Task: estimate the OFR2 result for CsBrF2 in R-3m, rhombohedral.
Answer: average volume per atom 22.5 Å^3/atom

Task: estimate the hybrid DFT (HSE06) result for ZrPd3B in Pm-3m.
Answer: average volume per atom 14.9 Å^3/atom